{"formula": "amorphous Al2O3 on amorphous InGaZnO4", "case": "Zn atom (bonded to 4 O at 1.96 to 2.07 Å; 2.4 Å from the defect's centre; 6.9 Å into the amorphous InGaZnO4 from the interface) at an O vacancy with added F (charge +1; 6.0 Å into the amorphous InGaZnO4 from the interface) in a stack", "xc": "r2SCAN ΔSCF on HSE06 geometries", "remark": "atoms' shifts narrowly missed their lab check; one small model of the interface; includes a wider rearrangement of the stack", "core-level Zn 2p binding-energy shift (relative to the mean line inside the amorphous InGaZnO4 without the defect) [eV]": -0.19}